Within hybrid DFT (HSE06), a neutral O interstitial in AuGaTe2 (I-42d) (32-atom cell, from the pure elements) (remark: doubtful: it includes the strain energy of another functional's geometry) is found to have a formation enthalpy of -0.73 eV.
A neutral Nb-on-Ru antisite in Nb2MoRu (P4/mmm) (32-atom cell, from the pure elements) was studied in SOGGA (remark: doubtful: it includes the strain energy of another functional's geometry), where its formation enthalpy equals 0.29 eV.